r2SCAN+rVV10 predicts that H-adsorbed Rh(111) (θ = 5.4 H/nm², initially adsorbate-free surface) (0.75 nm² slab cell) (remark: its electronic state is in doubt; r2SCAN+rVV10's magnetism here may be an artefact) has a broken backbonds per supercell of 0.0.
ωB97M-V/SMD//B3LYP-D4 predicts that the aqueous cleavage of the Si-O bond of Si(CH3)-O at a corner of the cage Si4O6, whose other corners bear H (a cluster model of a low-k organosilicate) by water (adduct-free direct route in pure H₂O, 3 explicit waters in addition to the reactants) (remark: this method missed its lab check) has a ΔG‡ at 25 °C (maximum rise in G from the reactants or any prior minimum) of 84.6 kJ/mol and a log10 of the per-bond transition state theory rate in s⁻¹ at 25 °C in pure H2O of -2.0.
r2SCAN gives I on Ge's site in GeSi3 [P-4m2] (an ordered alloy) an unpaired-electron count n_unp at a net charge of +2 of 1, an unpaired-electron count n_unp at a net charge of +1 of 0.0, an unpaired-electron count n_unp at a net charge of 0 of 1, an I local moment for q = +2 (PAW sphere) of 0.01 Bohr magnetons and an I local moment for q = 0 (PAW sphere) of 0.04 Bohr magnetons.
B3LYP-D4/C-PCM with no outer waters gives [As(H2PO4)(OH)2]⁰(aq) (trigonal pyramidal, singlet, ligand bound by 1 phosphoryl O, protonated at phosphoryl O ×2; ligand, in any protonation state: phosphate) a bond length from As to the ligand's phosphoryl O of 1.892 Å and an arsenic–hydroxide bond length of 1.813 Å.
rev-vdW-DF2//r2SCAN+rVV10 gives octafluorocyclobutane adsorbed on amorphous Al2O3 with 7.2 OH per nm² (molecular adsorption, coverage 0.90 nm⁻²) (remark: not checked against measurements; one small patch, and a learned potential made the glass; the surface is metastable, as it has a lower form; a bond of the surface opens) an electronic adsorption energy ΔE_ads, exothermic negative of -0.54 eV.
r2SCAN predicts that an In atom (bonded to 5 O; 3.42 Å from the defect) at interstitial H (charge +1; as a hydroxyl; nearest metals Ga at 2.4 Å, In at 2.6 Å, In at 2.9 Å, In at 3.1 Å and In at 3.3 Å) in amorphous phase of In-Ga-Zn-O with 10:1:1 cation stoichiometry (remark: such values missed their lab check, which had only other elements; a learned potential made the glass; includes a lasting rearrangement of the glass) has a C_Q (e²qQ/h) of ¹¹⁵In of 296 MHz and an electric field gradient asymmetry parameter of 0.24.
r2SCAN (VASP) predicts that Ga on Al's site at the intrinsic stacking fault on (111) in Al [Fm-3m] (relative to its site in the bulk) (remark: not checked against measurements) has a relative energy of the site with local hexagonal stacking at a distance of 1.2 Å from the middle of the fault of -0.030 eV, an E_seg (cubic stacking, 3.5 Å from the fault midplane) of 0.009 eV, an E_seg (cubic stacking, 5.8 Å from the fault midplane) of -0.010 eV and an E_seg (cubic stacking, 10.4 Å from the fault midplane) of 0.002 eV.
PBEsol at r2SCAN's lattice gives a nitrogen atom occupying an oxygen lattice site paired with a phosphorus atom occupying a silicon lattice site in α-quartz SiO2 (charge +1, C1 symmetry, atom: the defect's N, with 1 P and 1 Si as neighbours) a highest local vibrational mode (LVM) frequency with only this atom allowed to move of 994 1/cm.
r2SCAN+rVV10 predicts that the reaction H* + H* → H2(g) (recombinative desorption) at the two atoms of one dimer (Si-H and Si-H) on otherwise clean Si(001)-2×1 with in-plane strain ε∥ = +1.5% (in-plane supercell area 2.44 nm²) has a ZPE contribution to the activation energy of -0.11 eV and a ZPE correction to the reaction energy, with separated products as the final state of -0.16 eV.
r2SCAN + T-matrix and Boltzmann transport predicts that Mn on Ge's site in zinc-blende GeSi [F-43m] (ordered model, neutral, 3 unpaired electrons, 1e20 defects/cm³) (remark: this method missed its lab check; leaves out scattering by the defect's spin or reorientation; rough, as its electronic state depends on the k-points; the real, disordered material conducts heat much less well) has a mean phonon relaxation rate due to defect scattering at 0.5 THz of 0.36 ns⁻¹, a mean phonon relaxation rate due to defect scattering at 1 THz of 10 ns⁻¹, a mean phonon relaxation rate due to defect scattering at 1.5 THz of 240 ns⁻¹, a mean phonon relaxation rate due to defect scattering at 2 THz of 170 ns⁻¹, a mean phonon relaxation rate due to defect scattering at 3 THz of 99 ns⁻¹ and a mean phonon relaxation rate due to defect scattering at 4 THz of 77 ns⁻¹.
r2SCAN gives an O atom (bonded to 2 In and 2 Ga; 3.05 Å from the defect) at interstitial H (charge -1; as H on metal; nearest metals In at 1.7 Å, Ga at 3.1 Å, Ga at 3.5 Å, Zn at 3.7 Å and Ga at 3.7 Å) in amorphous InGaZnO4 of low density (5.24 g/cm³) (remark: not checked against measurements; a learned potential made the glass; usually not the lowest form at this charge; without the cell's charged background, about 0.2 eV higher per unit of positive charge; with the core hole its sign may differ) an initial-state O 1s binding energy relative to the average for oxygen in the defect-free film of 0.69 eV and an initial-state ΔBE(O 1s) vs. the same atom without the defect of -0.43 eV.
r2SCAN-D4//ωB97X-D3(BJ) gives gaseous ZrClI (name: chloroiodozirconium) (remark: not checked against measurements; a ground state's spin is unsure) an EA_adiab of 1.42 eV.